## MnAlSi in I4mm, (101) surface, ending in half a plane of Si over Mn and, on the other side, ending in half a plane of Si over Al
DFT-r2SCAN results
average surface energy: 2.75 J m-2
directionally averaged mean tensile surface stress f: 1.4 N/m

## orthorhombic ordered Sn0.75Ge0.25O2 in Immm, Sb atom occupying a Sn lattice site (SbSn), site 2a at 0 0 0
DFT-HSE06 results
(+1/0) CTL above the VBM: 2.87 eV
(+1/0) CTL below the CBM: 0.02 eV

## rhombohedral Cd1 Ga4 P4 S1 in R3m, Cd monovacancy (VCd)
DFT-HSE06 results
(-1/-2) CTL above the VBM: 0.82 eV
(-1/-2) CTL below the CBM: 1.54 eV

## beta-Si3N4, N monovacancy (VN)
PBE0 results
metastable (+3/+2) CTL above the VBM: 1.45 eV
metastable (+2/+1) CTL above the VBM: 0.43 eV

## orthorhombic Au4 Zr1 in Pnma, neutral Zr monovacancy (VZr), Zr-rich
DFT-r2SCAN results
defect formation enthalpy ΔHf: 3.1 eV

## hexagonal Al1 Ce3 S7 Ti1(10-11) slab in P63, terminated by AlS over half a layer of S, half a layer of S and Ce, from the bulk band edges
DFT-r2SCAN results
ionization potential: 3.8 eV

## orthorhombic Al2 N2 O3 Si1 Sr1(011) slab in P212121, terminated by O over SrO, from the bulk band edges
DFT-HSE06 results
E_vac − E_CBM: 1.0 eV

## zinc-blende GaAs in F-43m, In on Ga's site next to In on Ga's site
DFT-HSE06 results
net spin moment at charge 0: 0 μ_B